{"compound": "LiH3S2", "space_group": "C2/m", "method": "PBEsol+D3", "effective mass of electrons [m0]": 0.51}
{"compound": "YSc5Ga6O18", "space_group": "P3", "method": "DFT-PBEsol", "effective mass of electrons [m0]": 0.42}
{"compound": "Te5S", "space_group": "No. 1", "method": "r²SCAN+D3(BJ)", "effective mass of electrons [m0]": 0.13}
{"compound": "Ba2Sn3O8", "space_group": "No. 12", "method": "DFT-PBEsol", "effective mass of electrons [m0]": 0.37}
{"compound": "MgBeSe2", "space_group": "No. 122", "method": "DFT-r2SCAN", "effective mass of electrons [m0]": 0.38}
{"compound": "Cs3Ag3AsP", "space_group": "R3m", "method": "PBEsol+D3(BJ)", "remark": "doubtful", "effective mass of electrons [m0]": 0.42}
{"compound": "AgZnPO4 (silver zinc phosphate)", "space_group": "No. 82", "method": "DFT (LDA)", "effective mass of electrons [m0]": 0.42}
{"compound": "AuBS2", "space_group": "P21", "method": "DFT-r2SCAN", "effective mass of electrons [m0]": 0.61}